## Ag<sub>2</sub>CuIn intermetallic [I4/mmm]
r2SCAN+rVV10 results
ΔH<sub>f</sub>: 0.02 eV/atom

## Cr4 Se5 Te3 [R3]
r2SCAN results
ΔH<sub>f</sub>: -0.46 eV/atom

## NiRh<sub>2</sub> intermetallic [Immm]
PBEsol results
ΔH<sub>f</sub>: 0.03 eV/atom

## Ta<sub>3</sub>VNb<sub>2</sub>Ru<sub>2</sub> intermetallic [Fmmm]
PET-OMAD-S (machine-learned potential) results
ΔH<sub>f</sub>: -0.21 eV/atom

## barium titanium sulfide Ba<sub>3</sub>Ti<sub>2</sub>S<sub>7</sub> [I4/mmm]
PBEsol results
ΔH<sub>f</sub>: -1.83 eV/atom

## Ti<sub>3</sub>Pt<sub>2</sub>Au intermetallic [P4/mmm]
PET-OMat-S (machine-learned potential) results
ΔH<sub>f</sub>: -0.68 eV/atom

## Ca1 Hf1 Li2 Se5 Sr1 [Cm]
HSE06 results
ΔH<sub>f</sub>: -1.74 eV/atom

## rubidium lead arsenide Rb<sub>2</sub>PbAs<sub>2</sub> [Ibam]
PET-OMat-S (machine-learned potential) results
ΔH<sub>f</sub>: -0.26 eV/atom

## Zr<sub>3</sub>Nb<sub>3</sub>Ir<sub>2</sub> intermetallic [R32]
r2SCAN results
ΔH<sub>f</sub>: -0.47 eV/atom

## K2AuCl4 [P4/mmm]
r2SCAN+SOC results
ΔH<sub>f</sub>: -1.46 eV/atom

## CsKAgSb [Ama2]
SCAN results
remark: doubtful: it includes the strain energy of another functional's geometry
ΔH<sub>f</sub>: -0.45 eV/atom

## SrGaScS4 [P4/nbm]
r2SCAN results
ΔH<sub>f</sub>: -1.68 eV/atom